Calculations on Ra2ScPtO6 [Fm-3m] with v2-sregTM yield a N(E) within ~0.4 eV of EF of 0.560 states/eV per atom.
Calculations on a neutral missing copper atom in CaCu6Mg6 [P6/mmm, #191] (cell size N_atoms = 39) with r2SCAN yield a N(E) within ~0.4 eV of EF of 0.390 states/eV per atom.
Calculations on a lithium-on-gallium substitution in CGaTi2 MAX phase [P63/mmc, #194] (on 1 of 8 sublattice sites) with r2SCAN+SOC yield a N(E) within ~0.4 eV of EF of 0.461 states/eV per atom.
With HISS, we obtain for Mn substituting for Mo in MoAl5 [P6322] (1 in 6) a N(E) within ~0.4 eV of EF of 0.161 states/eV per atom.